monoclinic RuCl2Br (Cc), neutral Ru vacancy (V_Ru), calculated in a cell of 32 atoms by vdW-DF-cx → DOS within ~0.4 eV of EF 0.772 states/eV per atom
trigonal HfTi4Se8Te2 (P-3m1), Zr on the Ti site (Zr_Ti) (site 1 of 2), 1 of 12 replaced by LDA → DOS within ~0.4 eV of EF 0.444 states/eV per atom
trigonal SrRh2O6 (P-31m) by PBEsol+SOC → DOS within ~0.4 eV of EF 0.770 states/eV per atom, largest on-site spin moment 0.501 Bohr magnetons, largest magnitude of the atomic orbital moment μL 0.010 Bohr magnetons
NiSe (R-3m) by HSE06+D3(BJ) → DOS within ~0.4 eV of EF 0.508 states/eV per atom
D022 tantalum trialuminide (I4/mmm), Nb on the Ta site (Nb_Ta), 1 of 9 replaced by r²SCAN+SOC → DOS within ~0.4 eV of EF 0.155 states/eV per atom
hexagonal Mg2RhSi (P63/mmc), neutral Mg vacancy (V_Mg), calculated in a cell of 32 atoms by r²SCAN (remark: doubtful) → DOS within ~0.4 eV of EF 0.322 states/eV per atom
tetragonal VGa3 (I4/mmm) by vdW-DF3-opt2 → DOS within ~0.4 eV of EF 0.339 states/eV per atom
orthorhombic BaCuGa2 (Cmcm) by r²SCAN → DOS within ~0.4 eV of EF 0.408 states/eV per atom, Hill shear modulus 27.14 GPa, aggregate Young's modulus Y (VRH) 69.40 GPa, Poisson's ratio (Voigt–Reuss–Hill average) 0.279, longitudinal wave velocity of the polycrystalline aggregate 3.781 km/s, polycrystalline transverse sound velocity 2.094 km/s
orthorhombic Sc3Ir2Cu (Cmmm), neutral interstitial He (He_i), calculated in a cell of 24 atoms by r²SCAN+SOC → DOS within ~0.4 eV of EF 0.439 states/eV per atom
tetragonal ScAg5 (P4/mmm), Li on the Ag site (Li_Ag) (next to 9 Ag and 1 Sc), 1 of 20 replaced by r²SCAN+SOC → DOS within ~0.4 eV of EF 0.415 states/eV per atom
trigonal HfTaSnSe6 (P3m1), vanadium on the Ta site, 1 of 4 replaced by LDA (remark: doubtful: the average over energy may be far from the value at the Fermi level itself, and can even change the other way) → DOS within ~0.4 eV of EF 0.258 states/eV per atom, spin polarization near EF 21.82 %
hexagonal MnCoGe (P63/mmc), vanadium on the Mn site, 25% V doping by r²SCAN (remark: doubtful) → DOS within ~0.4 eV of EF 0.634 states/eV per atom, spin polarization near EF -23.07 %, net spin magnetisation per cell 10.07 Bohr magnetons, largest on-site spin moment 3.434 Bohr magnetons
Ba3Ti2InO9 (P-3m1), neutral Ti vacancy, 30-atom cell by HSE → DOS within ~0.4 eV of EF 0.176 states/eV per atom, spin polarization near EF -80.17 %, net spin magnetisation per cell 6 Bohr magnetons, largest on-site spin moment 0.969 Bohr magnetons
cubic TaAlCo4 (F-43m) by GGA-PBEsol → DOS within ~0.4 eV of EF 1.282 states/eV per atom
rhombohedral Hf2ZrFe9 (R-3m) by r²SCAN+rVV10 → DOS within ~0.4 eV of EF 0.491 states/eV per atom, spin polarization near EF -17.24 %, largest on-site spin moment 2.605 Bohr magnetons
MAX-phase Ti2GaC, P on the C site (P_C), 1 of 8 replaced by HSE → DOS within ~0.4 eV of EF 0.288 states/eV per atom